Simulation summary

Formula & Case & Functional & Remark & Dopant or impurity segregation energy, bulk Al substitutional site as zero (negative if trapped) [eV] \\
\hline
Ni at the Σ5 symmetric tilt grain boundary on the (210) plane with [001] tilt axis in fcc Al & substituting on the most compressed Al site, one solute atom per 0.89 nm² & r²SCAN & this method missed its lab check; may depend on the cell's size & -0.01 \\